Relaxed structures from a DFT study of Re on Si's site at the perfect screw dislocation in Si (Fd-3m)

They can include metastable forms and reference structures, such as a clean host or a free molecule. Learned potentials proposed many of the starting structures, and made any amorphous part.

The defect in the dipole's cell (ReSi575, charge -1), relaxed in r2SCAN:
576
Lattice="20.3435 -18.8596 1.9249 19.8426 18.8596 -1.9245 0 0 15.3992" pbc="T T T"
Si 28.896 9.825 -0.968
Si 26.66 9.088 -0.755
Si 13.282 8.967 -0.674
Si 13.283 6.61 -0.616
Si 24.411 13.012 -0.582
Si 17.776 5.875 -0.461
Si 24.474 5.879 -0.549
Si 19.996 6.678 -0.458
Si 19.979 9.036 -0.498
Si 15.503 9.773 -0.546
Si 22.202 9.839 -0.547
Si 15.495 12.132 -0.51
Si 22.189 12.199 -0.49
Si 17.715 12.933 -0.443
Si 17.814 3.52 -0.32
Si 17.688 15.289 -0.31
Si 19.901 16.102 -0.292
Si 15.76 0.367 -0.017
Si 22.489 0.417 0.047
Si 39.035 0.381 0.01
Si 19.833 18.454 -0.046
Si 13.59 -0.448 0.057
Si 5.59 0.44 0.083
Si 28.634 0.611 0.19
Si 20.197 -2.736 0.282
Si 13.517 -2.806 0.366
Si 5.484 2.783 0.363
Si 34.507 3.477 0.376
Si 24.699 -3.499 0.482
Si 32.283 2.664 0.494
Si 11.329 -3.695 0.645
Si 7.718 3.505 0.617
Si 11.314 -6.013 0.717
Si 7.71 5.879 0.718
Si 30.024 6.687 0.825
Si 29.14 -9.031 0.944
Si 29.124 -6.665 0.891
Si 26.808 -2.457 0.942
Si 30.031 9.042 0.907
Si 9.06 -6.678 1.036
Si 9.922 9.014 0.997
Si 27.776 6.031 1.133
Si 9.926 6.65 1.065
Si 31.339 -5.889 1.211
Si 27.732 3.728 1.205
Si 12.157 9.764 1.207
Si 25.55 9.852 1.223
Si 31.32 -3.51 1.311
Si 25.546 12.216 1.292
Si 6.763 -2.663 1.377
Si 12.214 2.679 1.358
Si 14.415 5.846 1.354
Si 16.639 6.645 1.438
Si 23.347 6.686 1.372
Si 16.626 9.002 1.393
Si 23.329 9.048 1.355
Si 18.849 9.804 1.427
Si 14.368 12.917 1.402
Si 4.542 -3.485 1.497
Si 33.552 -2.792 1.545
Si 25.732 2.452 1.461
Si 14.437 3.487 1.496
Si 21.125 5.889 1.467
Si 18.835 12.161 1.475
Si 21.054 12.965 1.459
Si 10.295 -0.545 1.609
Re 26.437 -0.021 1.604
Si 18.952 2.733 1.631
Si 21.172 3.53 1.597
Si 21.022 15.32 1.603
Si 33.4 -0.446 1.811
Si 23.918 -0.34 1.922
Si 2.184 0.413 1.907
Si 12.418 0.356 1.889
Si 19.047 0.383 1.904
Si 35.645 0.358 1.91
Si 16.827 -0.425 1.958
Si 6.675 -0.339 2.03
Si 19.144 -16.126 2.178
Si 21.357 -15.312 2.203
Si 21.325 -3.521 2.238
Si 16.853 -2.777 2.195
Si 21.339 -12.958 2.337
Si 14.637 -3.579 2.295
Si 23.528 -2.683 2.3
Si 35.633 2.703 2.254
Si 4.355 3.568 2.291
Si 16.877 -12.216 2.369
Si 23.559 -12.159 2.418
Si 16.879 -9.856 2.424
Si 19.101 -9.05 2.388
Si 19.106 -6.691 2.35
Si 14.643 -5.934 2.423
Si 21.325 -5.881 2.37
Si 14.653 -13.018 2.453
Si 23.559 -9.804 2.457
Si 10.16 -2.77 2.513
Si 31.155 3.5 2.536
Si 12.422 -9.078 2.616
Si 25.778 -9.007 2.607
Si 12.427 -6.731 2.628
Si 25.785 -6.659 2.554
Si 28.033 -3.621 2.71
Si 28.556 0.619 2.668
Si 8.815 2.867 2.665
Si 31.157 5.86 2.674
Si 28.029 -5.948 2.8
Si 8.712 0.56 2.937
Si 28.895 9.831 2.887
Si 7.937 -5.864 3.029
Si 28.919 2.891 3.012
Si 32.495 -6.743 3.128
Si 11.06 5.848 3.059
Si 26.666 6.713 3.118
Si 26.664 9.071 3.125
Si 7.949 -3.495 3.152
Si 11.066 3.482 3.19
Si 13.286 6.635 3.238
Si 13.274 8.998 3.18
Si 30.205 -2.799 3.265
Si 24.532 3.452 3.304
Si 24.475 5.841 3.258
Si 19.975 9.027 3.346
Si 15.501 9.783 3.303
Si 22.198 9.828 3.293
Si 15.488 12.141 3.338
Si 24.407 13.001 3.256
Si 17.768 5.867 3.382
Si 19.991 6.669 3.379
Si 22.187 12.189 3.354
Si 17.709 12.942 3.407
Si 34.693 -3.585 3.455
Si 3.389 -2.718 3.48
Si 15.582 2.7 3.475
Si 22.303 2.726 3.529
Si 17.802 3.509 3.513
Si 17.68 15.299 3.541
Si 36.907 -2.784 3.554
Si 19.893 16.109 3.561
Si 22.487 0.368 3.714
Si 3.234 -0.378 3.821
Si 20.236 -0.403 3.813
Si 36.841 -0.43 3.777
Si 32.347 0.344 3.84
Si 15.634 0.357 3.827
Si 39.055 0.382 3.831
Si 19.812 18.459 3.825
Si 26.5 -0.687 3.856
Si 13.402 -0.454 3.933
Si 5.402 0.434 3.903
Si 22.486 -16.097 4.102
Si 18.012 -15.35 4.134
Si 17.972 -3.561 4.136
Si 20.186 -2.751 4.116
Si 30.168 -0.538 4.076
Si 13.501 -2.799 4.212
Si 5.47 2.792 4.217
Si 34.498 3.478 4.242
Si 17.997 -12.992 4.274
Si 24.683 -12.94 4.347
Si 20.218 -12.187 4.271
Si 20.216 -9.829 4.316
Si 15.766 -6.719 4.335
Si 22.435 -6.674 4.321
Si 17.985 -5.917 4.266
Si 24.648 -3.53 4.284
Si 13.539 -12.231 4.424
Si 15.762 -9.076 4.365
Si 22.439 -9.031 4.367
Si 24.659 -5.884 4.435
Si 32.27 2.677 4.375
Si 26.908 -12.164 4.526
Si 13.545 -9.879 4.495
Si 26.91 -9.812 4.549
Si 11.266 -3.521 4.459
Si 7.658 3.678 4.507
Si 11.271 -5.896 4.552
Si 26.929 -2.875 4.573
Si 7.671 5.996 4.59
Si 30.014 6.649 4.665
Si 29.146 -9.085 4.816
Si 29.154 -6.74 4.772
Si 30.019 9.014 4.751
Si 9.054 -6.666 4.894
Si 9.927 6.65 4.924
Si 9.934 9.002 4.87
Si 31.395 -6.028 5.05
Si 27.799 5.869 4.995
Si 31.402 -3.704 5.114
Si 27.809 3.487 5.066
Si 12.16 9.771 5.09
Si 25.532 9.872 5.065
Si 25.53 12.226 5.143
Si 6.771 -2.695 5.198
Si 12.22 2.654 5.235
Si 14.412 5.834 5.2
Si 23.343 6.663 5.188
Si 16.624 9.001 5.24
Si 23.325 9.035 5.189
Si 4.547 -3.502 5.335
Si 25.588 2.718 5.291
Si 14.443 3.47 5.345
Si 21.116 5.887 5.304
Si 16.636 6.641 5.284
Si 18.848 9.805 5.271
Si 18.836 12.164 5.32
Si 14.376 12.914 5.266
Si 21.057 12.974 5.301
Si 33.58 -2.813 5.39
Si 21.149 3.528 5.419
Si 21.029 15.33 5.447
Si 8.692 0.529 5.462
Si 18.933 2.73 5.467
Si 6.569 -0.372 5.737
Si 16.83 -0.431 5.74
Si 33.587 -0.449 5.655
Si 19.04 0.376 5.683
Si 25.62 0.372 5.701
Si 35.77 0.358 5.75
Si 23.407 -0.4 5.784
Si 2.181 0.413 5.805
Si 12.312 0.327 5.877
Si 19.151 -16.128 6.02
Si 21.365 -15.319 6.048
Si 16.838 -2.781 6.031
Si 14.626 -3.589 6.138
Si 21.297 -3.541 6.081
Si 23.514 -2.738 6.146
Si 35.66 2.699 6.096
Si 4.352 3.569 6.147
Si 21.345 -12.964 6.185
Si 16.873 -12.218 6.224
Si 19.096 -9.056 6.241
Si 19.093 -6.699 6.203
Si 21.312 -5.896 6.221
Si 14.65 -13.021 6.314
Si 23.566 -12.166 6.27
Si 16.874 -9.859 6.277
Si 23.56 -9.811 6.308
Si 14.638 -5.945 6.262
Si 12.407 -9.087 6.437
Si 12.413 -6.729 6.429
Si 25.783 -6.682 6.403
Si 8.826 2.75 6.374
Si 31.111 3.486 6.413
Si 25.788 -9.039 6.452
Si 10.169 -2.881 6.506
Si 31.13 5.854 6.535
Si 28.023 -5.955 6.643
Si 28.036 -3.613 6.57
Si 30.307 -0.585 6.626
Si 28.891 9.817 6.729
Si 10.278 -0.576 6.784
Si 7.919 -5.861 6.886
Si 11.045 5.844 6.917
Si 26.654 6.723 6.918
Si 26.657 9.074 6.942
Si 32.5 -6.733 7.032
Si 7.919 -3.496 7.03
Si 30.263 -2.891 6.966
Si 28.9 2.76 7.027
Si 11.037 3.475 7.022
Si 13.283 8.965 7.032
Si 24.445 5.906 7.118
Si 13.285 6.608 7.088
Si 22.197 9.841 7.126
Si 24.409 13.013 7.113
Si 24.467 3.543 7.214
Si 17.771 5.874 7.228
Si 19.992 6.676 7.221
Si 19.976 9.035 7.192
Si 15.504 9.772 7.156
Si 15.495 12.132 7.194
Si 22.187 12.201 7.197
Si 34.695 -3.59 7.315
Si 3.406 -2.718 7.322
Si 15.591 2.707 7.33
Si 17.714 12.933 7.259
Si 36.905 -2.783 7.416
Si 22.245 2.759 7.375
Si 17.803 3.518 7.36
Si 17.686 15.29 7.393
Si 19.9 16.103 7.409
Si 32.35 0.316 7.547
Si 22.251 0.408 7.644
Si 3.36 -0.375 7.679
Si 13.589 -0.449 7.742
Si 20.062 -0.409 7.687
Si 26.666 -0.421 7.674
Si 36.833 -0.432 7.667
Si 15.76 0.364 7.654
Si 39.032 0.383 7.702
Si 19.826 18.456 7.652
Si 5.589 0.44 7.784
Si 28.759 0.541 7.948
Si 22.48 -16.093 7.963
Si 18.029 -15.344 7.98
Si 17.948 -3.565 7.981
Si 20.159 -2.758 7.963
Si 18.006 -12.989 8.122
Si 20.225 -12.183 8.117
Si 17.967 -5.922 8.116
Si 24.642 -3.519 8.137
Si 13.514 -2.808 8.062
Si 5.484 2.784 8.065
Si 34.511 3.468 8.077
Si 24.686 -12.936 8.208
Si 20.22 -9.828 8.165
Si 15.751 -9.081 8.216
Si 22.441 -9.026 8.216
Si 15.748 -6.724 8.187
Si 22.436 -6.67 8.171
Si 32.291 2.646 8.189
Si 13.519 -12.229 8.277
Si 13.523 -9.864 8.342
Si 24.66 -5.876 8.281
Si 11.327 -3.698 8.344
Si 26.862 -2.721 8.336
Si 7.719 3.505 8.32
Si 26.903 -12.139 8.426
Si 26.907 -9.79 8.43
Si 11.311 -6.017 8.415
Si 7.712 5.879 8.424
Si 30.013 6.676 8.524
Si 29.15 -6.709 8.626
Si 30.022 9.035 8.607
Si 29.148 -9.064 8.672
Si 9.058 -6.683 8.735
Si 9.918 9.024 8.731
Si 27.76 6.012 8.833
Si 9.925 6.655 8.784
Si 31.358 -5.908 8.914
Si 27.745 3.692 8.893
Si 12.158 9.763 8.916
Si 25.546 9.86 8.912
Si 31.348 -3.53 9.009
Si 23.314 6.731 9.037
Si 23.315 9.081 9.036
Si 25.545 12.222 8.986
Si 6.763 -2.663 9.075
Si 12.219 2.676 9.062
Si 14.42 5.843 9.056
Si 16.645 6.641 9.138
Si 16.63 8.999 9.094
Si 18.852 9.802 9.125
Si 14.368 12.915 9.111
Si 4.541 -3.484 9.195
Si 33.574 -2.802 9.246
Si 25.562 2.793 9.161
Si 14.442 3.484 9.198
Si 21.104 5.908 9.159
Si 18.835 12.159 9.175
Si 21.056 12.96 9.156
Si 10.304 -0.545 9.309
Si 18.916 2.739 9.324
Si 21.127 3.551 9.283
Si 21.022 15.317 9.302
Si 25.477 0.423 9.438
Si 33.443 -0.455 9.5
Si 23.319 -0.392 9.609
Si 2.179 0.416 9.606
Si 12.432 0.353 9.589
Si 18.968 0.389 9.597
Si 35.672 0.359 9.604
Si 16.774 -0.43 9.655
Si 6.677 -0.339 9.729
Si 19.147 -16.124 9.877
Si 21.359 -15.308 9.903
Si 21.277 -3.541 9.928
Si 16.842 -2.782 9.896
Si 21.342 -12.953 10.038
Si 19.09 -6.7 10.05
Si 14.629 -3.585 9.995
Si 23.486 -2.728 9.987
Si 35.642 2.704 9.955
Si 4.357 3.574 9.991
Si 16.876 -12.221 10.07
Si 23.562 -12.15 10.12
Si 16.873 -9.862 10.124
Si 19.095 -9.057 10.089
Si 14.636 -5.94 10.123
Si 21.308 -5.895 10.07
Si 14.651 -13.026 10.153
Si 23.563 -9.792 10.159
Si 10.163 -2.769 10.212
Si 31.151 3.489 10.23
Si 12.415 -9.086 10.315
Si 25.783 -8.987 10.308
Si 12.421 -6.737 10.328
Si 25.787 -6.632 10.257
Si 28.026 -3.498 10.395
Si 28.816 0.577 10.445
Si 8.818 2.865 10.366
Si 31.151 5.856 10.375
Si 28.021 -5.866 10.473
Si 8.716 0.558 10.635
Si 28.897 9.841 10.585
Si 7.937 -5.861 10.726
Si 28.901 2.883 10.734
Si 32.495 -6.744 10.843
Si 11.065 5.843 10.764
Si 26.659 6.742 10.811
Si 26.663 9.094 10.818
Si 7.951 -3.493 10.85
Si 11.07 3.477 10.894
Si 13.29 6.634 10.941
Si 13.278 8.998 10.886
Si 30.241 -2.776 10.953
Si 24.413 3.665 11.027
Si 24.422 5.996 10.958
Si 19.976 9.031 11.049
Si 15.506 9.78 11.006
Si 22.2 9.829 10.998
Si 15.489 12.138 11.044
Si 24.408 13.002 10.954
Si 17.77 5.867 11.088
Si 19.99 6.674 11.088
Si 22.188 12.189 11.055
Si 17.711 12.94 11.11
Si 34.69 -3.587 11.17
Si 3.388 -2.717 11.179
Si 26.787 -0.386 11.223
Si 15.585 2.7 11.183
Si 22.236 2.782 11.231
Si 17.804 3.51 11.229
Si 17.68 15.297 11.246
Si 36.905 -2.785 11.261
Si 19.894 16.104 11.263
Si 3.232 -0.377 11.519
Si 20.08 -0.4 11.546
Si 36.843 -0.43 11.486
Si 22.254 0.425 11.503
Si 39.057 0.382 11.535
Si 19.813 18.455 11.53
Si 13.407 -0.454 11.645
Si 5.402 0.435 11.6
Si 15.637 0.359 11.55
Si 32.47 0.356 11.551
Si 22.488 -16.094 11.802
Si 18.02 -15.345 11.835
Si 17.965 -3.564 11.84
Si 20.178 -2.749 11.828
Si 30.348 -0.545 11.825
Si 13.505 -2.798 11.916
Si 5.471 2.793 11.915
Si 34.508 3.491 11.94
Si 18.002 -12.987 11.975
Si 24.686 -12.931 12.047
Si 20.223 -12.178 11.972
Si 20.222 -9.819 12.017
Si 15.762 -6.721 12.036
Si 22.444 -6.65 12.022
Si 17.98 -5.92 11.969
Si 24.639 -3.47 11.981
Si 13.538 -12.236 12.123
Si 15.759 -9.079 12.065
Si 22.445 -9.012 12.068
Si 24.666 -5.838 12.134
Si 32.285 2.685 12.071
Si 26.911 -12.149 12.225
Si 13.541 -9.883 12.194
Si 11.269 -3.518 12.16
Si 26.846 -2.623 12.169
Si 7.659 3.681 12.204
Si 26.909 -9.793 12.25
Si 11.273 -5.892 12.252
Si 7.671 6 12.285
Si 30.023 6.672 12.362
Si 30.025 9.032 12.449
Si 29.123 -9.004 12.523
Si 29.109 -6.622 12.498
Si 9.056 -6.657 12.593
Si 9.924 6.665 12.612
Si 9.925 9.025 12.552
Si 27.802 5.926 12.687
Si 31.381 -6.008 12.755
Si 31.371 -3.689 12.84
Si 25.495 0.656 12.812
Si 27.809 3.562 12.76
Si 12.154 9.781 12.787
Si 25.533 9.882 12.768
Si 25.531 12.233 12.843
Si 6.773 -2.694 12.896
Si 12.226 2.648 12.938
Si 25.535 2.968 12.942
Si 14.417 5.832 12.903
Si 23.337 6.693 12.943
Si 16.629 9 12.943
Si 23.322 9.055 12.913
Si 4.548 -3.501 13.033
Si 21.115 5.902 13.022
Si 16.641 6.64 12.991
Si 18.853 9.803 12.977
Si 18.84 12.162 13.022
Si 14.369 12.917 12.966
Si 21.062 12.968 13.006
Si 33.563 -2.808 13.1
Si 14.447 3.47 13.053
Si 21.033 15.326 13.148
Si 8.694 0.529 13.158
Si 18.943 2.736 13.189
Si 21.157 3.547 13.167
Si 6.571 -0.372 13.434
Si 23.423 -0.353 13.427
Si 33.613 -0.449 13.401
Si 16.834 -0.424 13.483
Si 2.182 0.413 13.505
Si 19.042 0.388 13.47
Si 35.788 0.36 13.472
Si 12.315 0.325 13.586
Si 19.154 -16.125 13.722
Si 21.368 -15.314 13.749
Si 16.849 -2.776 13.743
Si 14.634 -3.584 13.843
Si 21.327 -3.507 13.792
Si 35.659 2.704 13.799
Si 4.353 3.571 13.845
Si 21.351 -12.957 13.885
Si 16.88 -12.207 13.923
Si 19.104 -9.042 13.942
Si 19.107 -6.682 13.904
Si 21.329 -5.87 13.925
Si 23.554 -2.695 13.872
Si 14.658 -13.01 14.014
Si 23.571 -12.151 13.969
Si 16.882 -9.848 13.977
Si 23.567 -9.792 14.008
Si 14.643 -5.939 13.965
Si 12.414 -9.077 14.137
Si 25.795 -9.004 14.149
Si 12.418 -6.72 14.13
Si 25.785 -6.637 14.103
Si 8.825 2.751 14.07
Si 31.11 3.492 14.106
Si 10.171 -2.878 14.206
Si 31.132 5.863 14.23
Si 30.258 -0.549 14.342
Si 27.962 -5.741 14.353
Si 27.896 -3.31 14.383
Si 10.277 -0.574 14.486
Si 7.92 -5.856 14.587
Si 11.045 5.843 14.601
Si 26.66 6.744 14.626
Si 32.488 -6.722 14.735
Si 7.92 -3.492 14.73
Si 30.212 -2.852 14.679
Si 28.883 2.832 14.726
Si 11.036 3.475 14.713
Si 26.385 0.201 14.801
Si 34.684 -3.587 15.02
Si 3.409 -2.72 15.021
Si 15.6 2.708 15.038
Si 24.55 3.51 15.032
Si 36.898 -2.783 15.118
Si 22.315 2.754 15.095
Si 32.313 0.339 15.256
Si 3.362 -0.377 15.378
Si 20.226 -0.383 15.425
Si 36.838 -0.433 15.386
Si 22.481 -16.094 15.662
Si 18.029 -15.34 15.68
Si 17.978 -3.548 15.687
Si 18.008 -12.985 15.821
Si 20.227 -12.179 15.817
Si 17.983 -5.907 15.818
Si 24.687 -12.933 15.904
Si 20.224 -9.823 15.864
Si 15.758 -9.072 15.915
Si 22.444 -9.017 15.916
Si 15.761 -6.713 15.887
Si 22.449 -6.66 15.875
Si 13.523 -12.22 15.975
Si 13.528 -9.855 16.042
Si 24.666 -5.853 15.986
Si 26.904 -12.133 16.12
Si 26.907 -9.783 16.12
